DFT results

compound & symmetry & system & theory & result \\
\hline
W6Mo & R-3 & - & EAM (force field) & softest optical mode frequency at q = 0 (negative if unstable) 126.7 cm⁻¹ \\
InGaO3 & R-3 & (0001) surface, 14.0 Å film & LDA & electron affinity 4.58 eV \\
Ni3In2Sb2 & C2/m & (001)-oriented surface, 5.0 Å thick & PBEsol & mean density of states in a window of roughly ±0.2 eV centred on EF 0.633 states/eV per atom \\
Ti4CN3 & P4/mmm & O incorporated on the N sublattice (site 2 of 2), 1/12 substitution & PBE & lattice constant a 3.020 Å; unit-cell parameter c 8.555 Å; mean dopant-site bond length (CN = 6) 2.226 Å; volumetric strain based on volume per atom 0.348 % \\
WMoSi4 & Cmmm & - & PBEsol & mean density of states in a window of roughly ±0.2 eV centred on EF 0.081 states/eV per atom \\
In2SbBi & P4mm & atomically thin sheet, 4 layers thick & PBE+D3(BJ) & energy of cleavage 0.90 J/m^2 \\
Sc2O3 & R-3c & (0001)-oriented surface, 4.7 Å thick & PBE & electron affinity 1.35 eV \\
Au3In & Pmmn & - & WC & mean density of states in a window of roughly ±0.2 eV centred on EF 0.315 states/eV per atom \\